At the LAK on r²SCAN geometries level, an In atom (bonded to 6 O at 2.10 to 2.45 Å) in amorphous InGaZnO4 generated with a cooling rate of 270 K/ps (defect-free, quenched sample 6) (remark: such values missed their lab check, which had only other elements; a learned potential made the glass) shows a ¹¹⁵In NQCC (C_Q) of -238 MHz.